Computed values

Task: estimate the r2SCAN+rVV10 result for Zr adatom on a free-standing 1H-MoSe2 monolayer with two neighbouring V_Se2 column vacancies, top and bottom Se missing in each (adsorption geometry, 77-atom sheet under periodic boundary conditions).
Answer: highest filled level relative to the vacuum (on the atom's side) -5.03 eV and lowest empty level relative to the vacuum (on the atom's side) -4.60 eV

Task: estimate the HISS result for Nb on Al's site in α-Al2O3 (R-3c) (net spin 0 μB at charge +2 and 1 μB at charge +1) (remark: such values missed their lab check).
Answer: emission width at 0 K (electron capture at charge +2) 0.78 eV and emission width at 0 K (hole capture at charge +1) 0.77 eV

Task: estimate the LAK on r2SCAN geometries result for an O atom (bonded to 3 Ga at 1.85 to 1.92 Å) in amorphous gallium zinc oxide with an atomic Ga:Zn ratio of 1:1 (defect-free quenched configuration #6) (remark: such values missed their lab check; a learned potential made the glass).
Answer: quadrupole coupling C_Q of ¹⁷O 5.32 MHz

Q: What does HSE06 give for a Si vacancy near the interface of HfO2/SiO2 on (110)-oriented Si (6.5 Å into the Si from interface 4, the lower (110) face of Si against SiO2, at a site bonded to 4 Si) (remark: one site in one model; a nearby site is lower; a lower state of another sort isn't counted; this method missed its lab check)?
A: The effective correlation energy U (charge +1) is 0.22 eV, the effective correlation energy U (charge 0) is 0.65 eV and the effective correlation energy U (charge -1) is 0.18 eV.

Q: What does LAK on r2SCAN geometries give for a Ga atom (bonded to 4 O; 3.52 Å from the defect) at an O vacancy holding one H (charge +1; as H on metal; the missing O was bonded to 1 In and 2 Ga; nearest metals Ga at 1.9 Å, Ga at 2.5 Å, In at 2.6 Å, In at 2.9 Å and Ga at 3.6 Å) in amorphous indium gallium oxide with an atomic In:Ga ratio of 2:1 (remark: such values missed their lab check; a learned potential made the glass)?
A: The quadrupole coupling C_Q of ⁷¹Ga is 16.2 MHz.

Task: estimate the LAK on r2SCAN geometries result for an O atom (bonded to 2 In and 1 Ga at 1.93 to 2.08 Å) in non-crystalline In–Ga–Zn oxide with [In]:[Ga]:[Zn] = 2:3:1 (defect-free quenched configuration #8) (remark: such values missed their lab check; a learned potential made the glass).
Answer: quadrupole coupling C_Q of ¹⁷O -4.79 MHz

Q: What does RPBE give for the symmetric tilt grain boundary (10-15)[1-210] in hexagonal close-packed ruthenium (loaded normal to the GB at 0 K, lateral dimensions fixed, 60-site bicrystal, minimum width 2.7 Å, GB spacing 12 Å, 450 eV cutoff, strain relative to the clean bicrystal length, tension positive)?
A: The normal stress (at 0% strain) is -0.1 GPa, the normal stress (at 3% strain) is 11.5 GPa, the normal stress (at 6% strain) is 20.0 GPa and the normal stress (at 9% strain) is 24.9 GPa.

Q: What does LDA give for Lu-doped tetragonal (P42/nmc) HfO2 with Lu on 6.25% of cation sites and compensating vacancies on 1.56% of O sites (on a (001) polar-phase template at -2% epitaxial strain, in its own energetically favored orientation, one Hf30Lu2O63 quasirandom configuration) (remark: the same calculation in r2SCAN+rVV10 missed its lab check)?
A: The mean static permittivity (at fixed strain) is 35.3, the static permittivity normal to the film (at fixed strain, with its fourfold axis in the film's plane) is 43.9, the lowest principal static permittivity (at fixed strain) is 20.6, the middle principal static permittivity (at fixed strain) is 38.4 and the highest principal static permittivity (at fixed strain) is 46.9.

Task: estimate the DD-r2SCAN result for Bi incorporated on the Ga sublattice in cubic gallium monoarsenide (M_tot = 0 μ_B at q = +2, M_tot = 1 μ_B at q = +1) (remark: such values missed their lab check).
Answer: emission width at 0 K (electron capture at charge +2) 0.13 eV

Q: What does PBEsol give for diffusion of zirconium along the Σ3 (112)[1-10] symmetrical tilt grain boundary in body-centered cubic molybdenum (remark: the same calculation in r2SCAN missed its lab check)?
A: The activation energy including any defect formation (along [1-10]) is 3.86 eV, the activation energy including any defect formation (along [11-1]) is 3.90 eV, the activation energy in the easiest direction minus the bulk's is -0.31 eV and the activation energy in the easiest direction minus the bulk's, plus the segregation energy is -0.34 eV.

Q: What does binary-encounter-Bethe (BEB) theory on G0W0 levels//ωB97X-D3(BJ) give for gaseous Zn(CF3) (name: (trifluoromethyl)zinc) (remark: not checked against measurements)?
A: The electron energy at the peak of the ionization cross section is 111 eV.

Task: estimate the optB88-vdW//rev-vdW-DF2 result for Rh(CH2CHCHCH2)Cp adsorbed on Rh(111) precovered with 1.9 (Cp) per nm² (1.57 nm² cell) (remark: the same calculation in rev-vdW-DF2 missed its lab check on clean surfaces).
Answer: formation energy (against Rh(CH2CHCHCH2)Cp(g)) -1.65 eV and change in adsorption energy from the clean surface (positive if weaker) 1.15 eV

Q: What does rev-vdW-DF2//r2SCAN+rVV10 give for the reaction F* + H* → HF(g) (recombinative desorption) at the two atoms of one dimer (Ge-F and Ge-H) on otherwise Cl-covered Si(001)-2×1 (2.36 nm² cell) (remark: not checked against measurements)?
A: The reaction energy (to the separated products) is 1.46 eV, the reaction energy (to the adsorbed products, before desorption) is 1.16 eV and the desorption energy of the gaseous product is 0.30 eV.

Q: What does r2SCAN give for a near-interface N dangling bond back-bonded to three Ga atoms in HfO2/GaN(0001) (1.2 Å into the GaN from interface 2, the N face, (000-1), of GaN against HfO2, total charge +1, reaction: among the atoms of N-H + H on an anion, a step that breaks N-H and O-H and forms N-H and O-H) (remark: one path at one site in one model; not checked against measurements)?
A: The energy of the initial state relative to the neutral dangling bond alone, H2 in the gas and a hole at the valence edge of GaN is -3.27 eV and the energy of the final state relative to the neutral dangling bond alone, H2 in the gas and a hole at the valence edge of GaN is -3.27 eV.

Task: estimate the PBEsol result for Co/Ag(111) (single adatom, 3% biaxial compression) (remark: the same calculation in r2SCAN+rVV10 missed its lab check on metal adatoms).
Answer: adsorption energy from the free atom (negative if bound) -2.654 eV

Q: What does r2SCAN+rVV10 give for a shorted capacitor of wurtzite GaN (0001) between LaO-ended LaNiO3(001) electrodes (8 cation planes thick, cubic perovskite LaNiO3 strained to fit the film, single domain, planes counted from the interface that the polarization points away from) (remark: not checked against measurements; an electrode reconstructed; an interface reacted)?
A: The out-of-plane polar cation-anion offset in cation plane 1 is 0.95 Å, the out-of-plane polar cation-anion offset in cation plane 2 is 0.62 Å, the out-of-plane polar cation-anion offset in cation plane 3 is 0.62 Å, the out-of-plane polar cation-anion offset in cation plane 4 is 0.63 Å, the out-of-plane polar cation-anion offset in cation plane 5 is 0.63 Å and the out-of-plane polar cation-anion offset in cation plane 6 is 0.62 Å.

Q: What does r2SCAN+rVV10 give for the band of the bend of OH bonded to two Zr (mixed with the rock of CH3 bonded to Si; the lower in wavenumber of 2 such; 3 modes per cell) at the reacting site after the step O-H* + SiMe3(NMe2) → O-SiMe3* + HNMe2 on hydroxylated monoclinic ZrO2(001), with 7.5 bridging OH per nm² (1.1 nm² cell) (remark: the product may have lower forms; less sure, as it couples to atoms that were held)?
A: The share of the named motion in the band is 74 %.

Task: estimate the r2SCAN on HSE06 geometries result for Hg incorporated on the Sn sublattice in rutile tin(IV) oxide (charge +1, spin 1/2, about C2h symmetry, nucleus: Sn with 6 O at 2.05 to 2.11 Å, 3.65 Å from the atom with the most spin, mean of 4 alike) (remark: the isotropic part lacks core polarization).
Answer: isotropic ¹¹⁹Sn hyperfine coupling a 13.4 MHz and axial ¹¹⁹Sn hyperfine coupling b (A∥ = a + 2b) -0.74 MHz

Task: estimate the HSE06-D3(BJ)//r2SCAN+rVV10 result for the etch step *La + *OH + HCl(g) → *La-Cl + H2O(g) (HCl turning OH into H2O) on hydroxylated hexagonal La2O3(0001), with 10.0 OH per nm² (1.20 nm² slab model) (remark: the surface has many forms, and lower ones may exist; the surface is metastable, as it has a lower form).
Answer: computed gap of the thin slab with its surface states (before the step) 4.35 eV, highest occupied level of the slab (before the step, relative to vacuum) -5.24 eV, lowest unoccupied level of the slab (before the step, relative to vacuum) -0.89 eV, computed gap of the thin slab with its surface states (after the step, with any gaseous product gone) 4.55 eV, highest occupied level of the slab (after the step, with any gaseous product gone, relative to vacuum) -5.50 eV and lowest unoccupied level of the slab (after the step, with any gaseous product gone, relative to vacuum) -0.96 eV

Task: estimate the DD-PBE0 on HSE06 geometries result for La on Hf's site next to La on Hf's site in monoclinic HfO2 (P21/c) (charge -1, spin 1/2, about C1 symmetry, nucleus: La with 7 O at 2.20 to 2.54 Å, part of the defect, 2.54 Å from the atom with the most spin) (remark: this charge is never the stable one).
Answer: net spin on the atom (in its Voronoi cell) 0.004 electrons

Task: estimate the r2SCAN on r2SCAN+rVV10 geometries result for a free-standing (101) film of 5 cation layers cut from tetragonal (P42/nmc) Hf0.5Zr0.5O2 (indexed on a 3.6 × 3.6 × 5.2 Å cell, Hf and Zr in alternate planes, with 3 HCl taken up on each face per 45 Å² cell) (remark: not checked against measurements; the bare film is only metastable; it may have no barrier to the lower form; only metastable).
Answer: energy change from the bare film (per HCl taken up, negative if favorable) -1.334 eV

Q: What does HSE06 give for monoclinic (P21/c) HfO2 with Sr on 3.12% of the cation sites, compensating vacancies on 1.56% of the O sites and uncompensated vacancies on 1.56% of the O sites (stress-free, one quasi-random Hf31SrO62 cell) (remark: not checked against measurements)?
A: The mean static permittivity (at fixed strain) is 17.2, the mean optical permittivity is 4.36, the lowest principal static permittivity (at fixed strain) is 14.6, the middle principal static permittivity (at fixed strain) is 17.9 and the highest principal static permittivity (at fixed strain) is 19.1.

Task: estimate the HSE06-D3(BJ)//r2SCAN+rVV10 with a CCSD(T) cluster correction result for the etch step (*Si)SiF3 + Cl(g) → *Si• + SiClF3(g) (Cl• breaking the last Si-Si back bond; once the site has reacted with 2 F2) on Si(110) capped by a monolayer of F, one on each topmost Si (A = 1.25 nm² per surface cell) (remark: this method missed its lab check on barriers; a barrierless path may exist; semilocal DFT tends to lower or remove radicals' barriers; without the halogen atom's spin-orbit coupling).
Answer: transition-state energy (relative to the separated reactants) 0.45 eV

Q: What does HSE06 on r2SCAN geometries give for an O atom (bonded to 1 In and 3 Zn; 2.93 Å from the defect) at an O vacancy holding one H (charge +1; as H on metal; the missing O was bonded to 1 In and 3 Zn; nearest metals Zn at 2.0 Å, In at 2.2 Å, Zn at 2.3 Å, In at 3.0 Å and Zn at 3.1 Å) in amorphous In-Zn oxide (In:Zn = 1:1) (remark: such values missed their lab check; a learned potential made the glass; includes a lasting rearrangement of the glass)?
A: The quadrupole coupling C_Q of ¹⁷O is -1.57 MHz.